Calculated properties

Cs$_2$SnCl$_3$Br [I4mm, tetragonal] / r2SCAN / volume per atom: 39 Å³ per atom
Ba2CaNbO6 [C2/m], -1.5% uniaxial strain along [100] / r2SCAN / distance from Nb to its farthest first-shell neighbor: 1.988 Å / strain averaged over the two transverse directions: 0.433 %
TiOs$_2$Pb [Fm$\bar{3}$m, cubic] / PET-MAD-S 1.6 (machine-learned potential) / Voigt–Reuss–Hill shear modulus: 113.7 GPa / Young's modulus (Voigt–Reuss–Hill average): 286.8 GPa / C11: 352.9 GPa / C12: 124.4 GPa / C44: 113.3 GPa / polycrystalline Poisson's ratio ν (Hill average): 0.262
MgCdZn$_2$Se$_2$S$_2$ [C2, monoclinic], under biaxial strain of -2.25% in the (001) plane, other dimensions fixed / r2SCAN / frequency of the lowest Γ-point optical mode (negative values denote imaginary frequencies): 62.12 cm^-1